Simulation summary

The neutral point defect V_Mg in CaMg2Bi2 (P-3m1, no. 164) was studied in r2SCAN meta-GGA, where its ΔM_tot per vacancy equals 0.00 Bohr magnetons. Within r2SCAN+rVV10, the neutral point defect V_Te in Cu2CdSnTe2Se2 (Fmm2, no. 42) is found to have a ΔM_tot per vacancy of 0.00 Bohr magnetons. Within r2SCAN meta-GGA, the neutral point defect V_N in Zr2N (P4_2/mnm, no. 136) is found to have a ΔM_tot per vacancy of 0.00 Bohr magnetons. The neutral point defect V_N in Ba6Ge5N2 (Pmmn, no. 59) was studied in r2SCAN meta-GGA, where its ΔM_tot per vacancy equals 0.00 Bohr magnetons.